First-principles data

At the LDA level, polar orthorhombic (Pca21) HfO2 with Mo on 6.25% of the cation sites and compensating vacancies on 3.12% of the cation sites (stress-free, one quasi-random Hf29Mo2O64 cell, single domain, axis 1 the long one and 3 along the polarization as counted from fluorite) (remark: not checked against measurements) shows a stiffness matrix element C11 of 381 GPa, a stiffness matrix element C22 of 375 GPa, a stiffness matrix element C33 of 359 GPa, a stiffness matrix element C23 of 128 GPa, a stiffness matrix element C13 of 118 GPa and a stiffness matrix element C12 of 153 GPa.
According to HSE06, w-Ga0.75Sc0.25N:Gd with Gd at 8.33% of cation sites (stress-free, Ga32Sc12Gd4N48 SQS supercell, one configuration, monodomain) (remark: not checked against measurements) has a stiffness matrix element C11 of 272 GPa, a stiffness matrix element C12 of 137 GPa, a stiffness matrix element C13 of 117 GPa, a stiffness matrix element C33 of 230 GPa and a stiffness matrix element C44 of 77 GPa.
According to LDA, wurtzite GaN with Lu on 16.7% of the cation sites ((0001) film at +2% biaxial strain, one quasi-random Ga40Lu8N48 cell, single domain) (remark: not checked against measurements) has a stiffness matrix element C11 of 281 GPa, a stiffness matrix element C12 of 117 GPa, a stiffness matrix element C13 of 110 GPa, a stiffness matrix element C33 of 261 GPa and a stiffness matrix element C44 of 86 GPa.
According to r2SCAN, Gd–Ce co-doped polar o-phase HfO2 (Pca2_1) with Gd on 6.25% and Ce on 3.12% of cation sites, compensated by vacancies on 1.56% of O sites (unstressed, one Hf29Gd2CeO63 special quasi-random structure, single-domain, long axis labelled 1, positive 3 along the polarization relative to the fluorite parent phase) (remark: not checked against measurements) has a stiffness matrix element C11 of 355 GPa, a stiffness matrix element C22 of 388 GPa, a stiffness matrix element C33 of 387 GPa, a stiffness matrix element C23 of 128 GPa, a stiffness matrix element C13 of 112 GPa and a stiffness matrix element C12 of 139 GPa.
According to PBEsol, wurtzite AlN co-doped with Ga (12.5% of cation sites) and Gd (12.5% of cation sites) (stress-free, Al36Ga6Gd6N48 SQS supercell, one configuration, monodomain) (remark: not checked against measurements) has a stiffness matrix element C11 of 302 GPa, a stiffness matrix element C12 of 130 GPa, a stiffness matrix element C13 of 114 GPa, a stiffness matrix element C33 of 290 GPa and a stiffness matrix element C44 of 85 GPa.
At the r2SCAN+rVV10 level, B4-type ZnO with 25% of its cation sites occupied by Mg, columnar dopant ordering along the c axis (no applied stress or strain, Zn36Mg12O48 cell, mono-domain) (remark: not checked against measurements) shows a stiffness matrix element C11 of 209 GPa, a stiffness matrix element C12 of 126 GPa, a stiffness matrix element C13 of 112 GPa, a stiffness matrix element C33 of 205 GPa and a stiffness matrix element C44 of 41 GPa.
According to PBEsol, polar orthorhombic (Pca21) ZrO2 with Lu on 6.25% of the cation sites and compensating vacancies on 1.56% of the O sites ((111) film at 0% biaxial strain, one quasi-random Zr30Lu2O63 cell, single domain, axis 1 the long one and 3 along the polarization as counted from fluorite) (remark: not checked against measurements) has a stiffness matrix element C11 of 351 GPa, a stiffness matrix element C22 of 365 GPa, a stiffness matrix element C33 of 363 GPa, a stiffness matrix element C23 of 126 GPa, a stiffness matrix element C13 of 114 GPa and a stiffness matrix element C12 of 145 GPa.
According to r2SCAN+rVV10, wurtzite AlN co-doped with Mg (16.7% of cation sites) and Zr (16.7% of cation sites) ((0001) monodomain film, in-plane biaxial strain -3%, a single quasi-random Al32Mg8Zr8N48 configuration) (remark: not checked against measurements) has a stiffness matrix element C11 of 332 GPa, a stiffness matrix element C12 of 162 GPa, a stiffness matrix element C13 of 124 GPa, a stiffness matrix element C33 of 310 GPa and a stiffness matrix element C44 of 77 GPa.